Simulation summary

| crystal | case | functional | remark | relative enthalpy at 298 K (vs. separated reactants) [kJ mol⁻¹] |
|---|---|---|---|---|
| the product complex of the gas-phase protolysis Rh(cod)Cp + N2H4 → Rh(NH2NH)(cod) + CpH | singlet; cod: 1,5-cyclooctadiene | PW6B95-D3(BJ)//ωB97X-D3(BJ) | not checked against measurements | 93.7 |
| prereaction complex for gas-phase formation of Rh(C2H5)ClI(PF3)2 from RhCl(PF3)2 and CH3CH2I by oxidative addition (OA) | singlet state | r2SCAN-D4//ωB97X-D3(BJ) | not checked against measurements | -101.1 |
| the product complex of the gas-phase reaction H2O + Si(OH)3(Si(OH)3) → SiH(OH)3 + Si(OH)4 | singlet; second reactant: a molecular model of an oxygen vacancy, which is an Si-Si bond; surface modeled: silica | PBE0-D3(BJ)//ωB97X-D3(BJ) | not checked against measurements | -167.4 |
| the product complex of the gas-phase abstraction GaF3 + H → GaF2 + HF | doublet | ωB97M-V//ωB97X-D3(BJ) | not checked against measurements | -94.6 |
| reactant complex of the gas-phase abstraction Ru(EtCp)2 + CH3 → Ru(cyclo[C(CHCH3)CHCHCHCH])(EtCp) + CH4 | calculated as a doublet | ωB97M-V//ωB97X-D3(BJ) | not checked against measurements | -5.4 |
| pre-reactive complex in the gas-phase reaction of MoO2Br2 with Si(OSiH3)3 to give MoOBr2 and Si(O)(OSiH3)3 | doublet; second reactant: a molecular model of an E′ centre, which is a threefold Si with an unpaired electron; surface modeled: silica | ωB97M-V//ωB97X-D3(BJ) | not checked against measurements | -31.0 |
| the reactant complex of the gas-phase protolysis In(CH3)3 + HCOOH → In(HCOO)(CH3)2 + CH4 | singlet | r2SCAN-D4//ωB97X-D3(BJ) | not checked against measurements | -52.2 |
| complex of Al(C2H5)2Cl with SiH2ClCH2CH3 formed when Al(C2H5)3 and SiH2Cl2 exchange ligands in the gas phase | singlet state | PW6B95-D3(BJ)//ωB97X-D3(BJ) | not checked against measurements | -140.6 |
| an intermediate of the gas-phase silylation IrCl3 + SiH4 → Ir(SiH3)Cl2 + HCl | triplet, whose only reacting bonds are the old Ir-Cl and the new Ir-Si | ωB97M-V//ωB97X-D3(BJ) | not checked against measurements; strong spin-orbit coupling is left out | -93.5 |
| product complex of the gas-phase abstraction Ru(CH2CHCHCH2)(PhEt) + OH → Ru(cyclo[C(CHCH3)CHCHCHCHCH])(CH2CHCHCH2) + H2O | doublet; PhEt: ethylbenzene | ωB97M-V//ωB97X-D3(BJ) | not checked against measurements | -135.6 |
| an intermediate of the gas-phase ligand exchange TiF4 + AlCl3 → TiClF3 + AlCl2F | singlet, with both the old and the new bonds | PW6B95-D3(BJ)//ωB97X-D3(BJ) | not checked against measurements | -86.2 |
| reactant complex of the gas-phase insertion Si(CH3)3(N(CH3)2) + SiF2 → CH3N(CH3)Si(CH3)2SiF2CH3 | singlet state | PBE0-D3(BJ)//ωB97X-D3(BJ) | not checked against measurements | -85.6 |
| intermediate complex in the ligand exchange InF3 + AlCl3 → InClF2 + AlCl2F in the gas phase | spin singlet, original and newly formed bonds coexisting | PW6B95-D3(BJ)//ωB97X-D3(BJ) | not checked against measurements | -208.2 |
| reactant complex of the gas-phase abstraction Co(tmeda)Cl2 + H → Co(tmeda)Cl + HCl | triplet; tmeda: tetramethylethylenediamine | PBE0-D3(BJ)//ωB97X-D3(BJ) | not checked against measurements | -82.2 |
| pre-reaction complex of the gas-phase ligand exchange Al(CH3)2Cl + SiH2Cl2 → Al(CH3)Cl2 + SiH2ClCH3 | singlet state | PW6B95-D3(BJ)//ωB97X-D3(BJ) | not checked against measurements | -33.8 |
| complex of Mo(C2H5)F5 with Zn(C2H5)F formed when MoF6 and Zn(C2H5)2 exchange ligands in the gas phase | singlet state | ωB97M-V//ωB97X-D3(BJ) | not checked against measurements | -122.6 |
| initial adduct of Al(CH3)3 with Si(OH)(NH2)3 in their gas-phase reaction to form Al(OSi(NH2)3)(CH3)2 and CH4 | singlet; second reactant: a molecular model of a silanol on nitride; surface modeled: silicon nitride | PBE0-D3(BJ)//ωB97X-D3(BJ) | not checked against measurements | -111.1 |
| reactant complex of the gas-phase ligand exchange SiH3N(CH3)2 + Al(N(CH3)2)3 → SiH2(N(CH3)2)2 + AlH(N(CH3)2)2 | singlet state | PBE0-D3(BJ)//ωB97X-D3(BJ) | not checked against measurements | -89.6 |
| intermediate of the gas-phase reaction Si(CH3)2(N(CH3)2)2 + Si(NH2)4 → Si(CH3)2(NH2)(N(CH3)2) + Si(NH2)3(N(CH3)2) | singlet, with both the old and the new bonds; second reactant: a molecular model of an amino group; surface modeled: silicon nitride | PBE0-D3(BJ)//ωB97X-D3(BJ) | not checked against measurements | 99.8 |
| reactant complex of the gas-phase oxidative addition Mo(CH2CHCH2)Cp(CO) + HCl → MoH(CH2CHCH2)CpCl(CO) | singlet state | r2SCAN-D4//ωB97X-D3(BJ) | not checked against measurements | -55.6 |
| intermediate of the gas-phase ligand exchange Cu(Me-amd) + AlCl3 → CuCl + Al(Me-amd)Cl2 | singlet, with both the old and the new bonds; Me-amd: N,N'-dimethylacetamidinate | PBE0-D3(BJ)//ωB97X-D3(BJ) | not checked against measurements | -302.0 |
| reactant complex of the gas-phase reaction Si(CH3)3(N(CH3)2) + Si(OH)(NH2)3 → Si(CH3)3(OSi(NH2)3) + HN(CH3)2 | singlet; second reactant: a molecular model of a silanol on nitride; surface modeled: silicon nitride | PW6B95-D3(BJ)//ωB97X-D3(BJ) | not checked against measurements | -34.1 |
| reactant complex of the gas-phase abstraction Ir(MeCp)(cod) + H → Ir(cyclo[CH2CH2CHCHCH2CHCHCH])(MeCp) + H2 | doublet; cod: 1,5-cyclooctadiene | PBE0-D3(BJ)//ωB97X-D3(BJ) | not checked against measurements | -0.9 |
| the reactant complex of the gas-phase abstraction TiBr4 + SiH3 → TiBr3 + SiH3Br | doublet | PW6B95-D3(BJ)//ωB97X-D3(BJ) | not checked against measurements | -7.9 |
| pre-reactive complex in the gas-phase reaction of SiCl3(CH2CH2CH3) with Si(O)(OSiH3)3 to give SiCl3(CHCH2CH3) and Si(OH)(OSiH3)3 | doublet; second reactant: a molecular model of a non-bridging oxygen, which is an Si-O radical; surface modeled: silica | PBE0-D3(BJ)//ωB97X-D3(BJ) | not checked against measurements | -26.2 |
| prereaction complex for gas-phase formation of MoH(NH2)Cl4 from MoCl4 and NH3 by oxidative addition (OA) | triplet multiplicity | ωB97M-V//ωB97X-D3(BJ) | not checked against measurements | -108.7 |
| reactant complex of the gas-phase ligand exchange Ni(CH2CHCH2)Cp + Al(CH3)3 → Ni(CH3)Cp + Al(CH2CHCH2)(CH3)2 | singlet state | ωB97M-V//ωB97X-D3(BJ) | not checked against measurements | -30.5 |
| intermediate of the gas-phase reaction HN(CH3)2 + Si(OCH3)(OSiH3)3 → CH3OH + Si(OSiH3)3(N(CH3)2) | singlet, whose only reacting bonds are the old H-N and the new Si-N; second reactant: a molecular model of a methoxy group; surface modeled: silica | PBE0-D3(BJ)//ωB97X-D3(BJ) | not checked against measurements | 65.8 |
| reactant complex of the gas-phase abstraction Co(tmeda)Cl2 + CH3 → Co(tmeda)Cl + CH3Cl | triplet; tmeda: tetramethylethylenediamine | PBE0-D3(BJ)//ωB97X-D3(BJ) | not checked against measurements; spin-contaminated | -43.6 |
| intermediate local minimum on the PES of the gas-phase insertion RhCl(CO)2 + SiH2 → Rh(SiH2Cl)(CO)2 | on the singlet surface but off the reaction path, with the old bonds as well as the new | ωB97M-V//ωB97X-D3(BJ) | not checked against measurements | -223.7 |
| reactant complex of the gas-phase reaction CH3C(O)OH + Si(OH)3(Si(OH)3) → SiH(OH)3 + Si(OH)3(OC(O)(CH3)) | singlet; second reactant: a molecular model of an oxygen vacancy, which is an Si-Si bond; surface modeled: silica | ωB97M-V//ωB97X-D3(BJ) | not checked against measurements | -55.4 |
| the reactant complex of the gas-phase reaction Ru(cyclo[CHCHCHCHN])(EtCp) + Si(OH)(OSiH3)3 → Ru(EtCp)(OH) + Si(OSiH3)3(cyclo[NCHCHCHCH]) | singlet; second reactant: a molecular model of a lone silanol; surface modeled: silica | ωB97M-V//ωB97X-D3(BJ) | not checked against measurements | -58.6 |